Computed values

* Bi₂ZnFeTe₅ (P2/m): r2SCAN+rVV10 volume 32.0 Å³ per atom
* (H₃O)Fe₂O(AsF₅)(AsF₆)₃F₂ (C2/m): HSE06+D3 formation energy -2.11 eV per atom
* Cu₅MnSe₅ (I-4m2): r2SCAN+rVV10 formation energy -0.27 eV per atom
* B₂O₂S (R32): r2SCAN+rVV10 density 1.69 g/cm³, energy above competing phases 87 meV/atom, cohesive energy 6.07 eV/atom